Simulation summary

| Crystal | Symmetry | System | Theory | Computed bandgap [eV] |
|---|---|---|---|---|
| AsInK | C2/m, no. 12 | - | HSE06 | 0.82 |
| GeNi₂SiY | Pma2, no. 28 | 2/2 superlattice | HSE06 | 0.00 |